silicon dangling bond backed by one germanium, one oxygen and one silicon atom near the interface of HfO$_{2}$/SiO$_{2}$ on Si$_{0.75}$Ge$_{0.25}$(001) strained to the silicon lattice, 0.6 Å into the Si0.75Ge0.25 from interface 1, the upper (001) face of Si0.75Ge0.25 against SiO2, total charge +1, reaction: Si-H → bare Si + H on a nearby anion
functional: r2SCAN meta-GGA
remark: one path at one site in one model; the end is hardly a minimum; the same calculation in HSE06 missed its lab check
energy of the final state relative to the neutral passivated site alone and a hole at the valence edge of Si0.75Ge0.25: 2.47 eV

Ta-site Au in amorphous Ir$_{45}$Ta$_{55}$, mean across local environments, one per site
functional: PBEsol on r²SCAN geometries
remark: the same calculation in r2SCAN missed its lab check; a learned potential made the glass; only 1 site gave a value; sites were chosen for an easy hop of the host's atom
activation energy of the vacancy hop relative to Ta's own (barrier difference less binding): -0.56 eV

tetragonal (P42/nmc) ZrO2 with C on 3.12% of the anion sites and compensating vacancies on 3.12% of the O sites, stress-free, Zr32C2O60 cell
functional: GGA-PBEsol
remark: the same calculation in r2SCAN+rVV10 missed its lab check
mean static permittivity (at fixed strain): 44.2
lowest principal static permittivity (at fixed strain): 22.7
middle principal static permittivity (at fixed strain): 52.3
highest principal static permittivity (at fixed strain): 57.6

monoclinic ZrO$_{2}$, Co$_{Zr}$, charge 0, spin 5/2, about C1 symmetry, nucleus: Zr with 7 O at 2.05 to 2.26 Å, 3.8 Å from the atom with the most spin
functional: r²SCAN on HSE06 geometries
remark: hardly checked against measurements for such a metal; the isotropic part lacks core polarization; in a test radical the isotropic part was over 25% off the all-electron value
axial ⁹¹Zr hyperfine coupling b (A∥ = a + 2b): -0.66 MHz